At the LDA level, body-centered cubic rhodium (remark: doubtful) shows a magnetization M of 0.35 μB per atom. At the r2SCAN level, Mn2Fe3Pd3 [R-3m] (remark: not the ground state) shows a magnetization M of 2.21 μB per atom. According to PBEsol, Ni3Ag5 [Cmmm] (FM spin arrangement) (remark: doubtful) has a magnetization M of 0.08 μB per atom. At the r²SCAN+SOC level, PuNi3 [Pm-3m] (remark: doubtful) shows a magnetization M of 1.05 μB per atom. At the HSE06 level, Sr2CuF6 [Cmce] (under uniaxial strain of +1% in the [100] direction) shows a magnetization M of 0.11 μB per atom. According to r2SCAN, Hf4FeIr3 [I4/mmm] has a magnetization M of 0.25 μB per atom. At the PBEsol level, FeIrPtGa [F-43m] (on the lattice of FeIrNiGa) shows a magnetization M of 0.83 μB per atom. At the r2SCAN level, FePt2Ga [I4/mmm] ([001] axis strained by +2%, remaining dimensions unchanged) shows a magnetization M of 0.87 μB per atom. At the SCAN+rVV10 level, Fe2PtNi9 [P4/mmm] shows a magnetization M of 1.08 μB per atom. At the r²SCAN+D3(BJ) level, HfV2SnS8 [P2/m] (spins ferromagnetic) shows a magnetization M of 0.17 μB per atom. According to TM, RuCo3Ag [R3m] (at 4 GPa) has a magnetization M of 1.12 μB per atom. According to PBEsol, Ta2Ag9Ni [I4/mmm] (I4/mmm ordered phase, 67% dissimilar pairs) has a magnetization M of 0.16 μB per atom. According to r²SCAN-L, MnPt3Pd [Imm2] (remark: not the ground state) has a magnetization M of 0.89 μB per atom. At the WC level, Mn3Sn2S2 [R-3m] shows a magnetization M of 0.71 μB per atom. According to LDA, LiOsF6 [R-3] has a magnetization M of 0.38 μB per atom. According to MS-PBEl, CsTiI3 [P63/mmc] (+2% biaxial strain in the (10-10) plane, other dimensions held) has a magnetization M of 0.40 μB per atom. At the r²SCAN+D3(BJ) level, C10H24Cu2N4O8 [P-1] (at 1 gigapascals) (remark: not the ground state) shows a magnetization M of 0.04 μB per atom. According to HSE06, WCo4Rh4 [Cm] ((100) in-plane biaxial strain of +2%, no out-of-plane cell relaxation) has a magnetization M of 1.03 μB per atom. According to HSE06, Eu2SiN2O2 [P-3m1] has a magnetization M of 1.71 μB per atom. According to AK13, C8H5NiS5 [P21] (at 3 GPa) has a magnetization M of 0.05 μB per atom. At the PBEsol level, FeCo3Au3 [Cm] (under uniaxial strain of -3% in the [100] direction) shows a magnetization M of 1.11 μB per atom. At the HSE06 level, MnSnSe4 [P2/m] (↑↓↑↓ spin order) shows a magnetization M of 0.00 μB per atom. At the WC level, K2MnCl4Br2 [I4/mmm] shows a magnetization M of 0.33 μB per atom. According to HISS, FePdPtAu5 [Pmm2] (remark: not the ground state) has a magnetization M of 0.47 μB per atom. According to HSE06, Rh4NiMn5 [P3m1] has a magnetization M of 2.28 μB per atom. At the r2SCAN level, NiO (nickel oxide) [R-3m] (under uniaxial strain of +0.75% in the [1-100] direction) shows a magnetization M of 0.00 μB per atom. According to r2SCAN, TiCrMn2Rh12 [I4/mmm] has a magnetization M of 0.53 μB per atom. At the SOGGA level, Mn2Co3Ga [P-3m1] shows a magnetization M of 1.33 μB per atom. According to PBEsol, SrCuCrS3 [Cmcm] (spins parallel) has a magnetization M of 0.50 μB per atom. At the WC level, TiFe2In [P4/mmm] (remark: doubtful) shows a magnetization M of 0.29 μB per atom. At the HISS level, Ti2Cu3 [I4/mmm] (+1% biaxial strain in the (001) plane) (remark: doubtful: the k-mesh, or the interpolation on it, may be too coarse) shows a magnetization M of 0.39 μB per atom. At the PBEsol level, KU2Te6 [Immm] shows a magnetization M of 0.42 μB per atom.